First-principles data

## Be3Mg2SSe4 (R3m)
HSE06 results
volume: 19.8 Å3/atom